Computed values

| formula | case | functional | remark | result |
|---|---|---|---|---|
| bare Mo(110) | reaction MoO2Cl2 → MoO2Cl* + Cl* at a full inhibitor layer of butyl(dimethylamino)dimethylsilane (bound by SiMe2(nBu)(NMe2) → SiC8H20N* + ½ H2; 2.0 per nm²), less one molecule per cell,, 1.54 nm² cell, gas at 10 Pa | transition-state theory on r2SCAN+rVV10 | not checked against measurements; an upper limit; with estimated vibrations | lg of the reactive collision probability at the surface at 400 °C 0.0 |
| diamond cubic elemental silicon | B_Si–Pt_Si, q = -1, point group Cs | RPBE at r2SCAN's lattice | - | shortest B–Si bond length at the defect (64-site supercell, single k-point) 2.000 Å |
| zinc-blende Ge0.5Si0.5 | Mg_Ge center, 1×10²⁰ neutral defects per cm³, each with 2 unpaired electrons, host modeled as ordered | r2SCAN + T-matrix and Boltzmann transport | this method missed its lab check; leaves out scattering by the defect's spin or reorientation; the change in the bonds probably reaches beyond the atoms calculated; rough, as its electronic state depends on the k-points; the real, disordered material conducts heat much less well; sensitive to a small gap between the defect's levels | lattice thermal conductivity at 300 K with defect scattering from the mass difference only 90.9 W/m·K; κ_lat at 300 K with the defect modeled as a pure force-constant perturbation 40.7 W/m·K |
| amorphous Al2O3 substrate (OH coverage 7.2 nm⁻²) on which Mo(C6H6)2 has reacted to give surface-bound Mo(C6H6) and free C6H6 | H2 adsorbed, lateral cell area 1.11 nm², under 10 Pa of gas | transition-state theory on r2SCAN+rVV10 | not checked against measurements; one patch of a glass that a learned potential made; the precursor's own reaction is doubtful; the slab has a lower form | log10(equilibrium coverage) of the molecularly adsorbed species at 250 °C, as a fraction of sites and with reactions neglected -7.4 |
| clean (0001) surface of ruthenium | reaction HfCl4 → HfCl4* (between the inhibitors) at a full inhibitor layer of butanal (bound by butanal → C4H7O* + ½ H2; 3.8 per nm²), supercell area of 1.57 nm² | r2SCAN+rVV10 | not checked against measurements; the inhibitors move aside, over an unknown barrier | final-state energy with products adsorbed, relative to reactants at infinite separation -2.63 eV |
| reaction Ti(C6H6)2* → Ti(cyclo[CCHCHCHCHCH])(C6H6)* + H* on Al-terminated Al3Ti(110) | - | RPBE//rev-vdW-DF2 | this method puts whole depositions too far uphill | reaction energy E_rxn, non-interacting separate adsorbates 0.02 eV |
| gas-phase ligand exchange between BCl3 and Al(CH3)3 to form BCl2CH3 and Al(CH3)2Cl | - | CCSD(T)//ωB97X-D3(BJ) | not checked against measurements | 298 K activation enthalpy for the singlet channel measured from the separated-reactant asymptote 5.0 kJ/mol |
| cleavage of adsorbed CNH into adsorbed CN and one H adatom on the Si-terminated (021) face of TiSi2 in the C49 structure (lattice constants ordered a < c < b) | - | harmonic transition-state theory on optB88-vdW//rev-vdW-DF2 | the same calculation in rev-vdW-DF2 missed its lab check on barriers | log10 of the forward rate constant in s⁻¹ at 200 °C 4.8; log10 of the forward rate constant in s⁻¹ at 300 °C 6.4; log10 of the forward rate constant in s⁻¹ at 400 °C 7.5; log₁₀(k_−1/s⁻¹), reverse step, per site with θ = 1 for each reacting adsorbate, T = 300 °C 5.0 |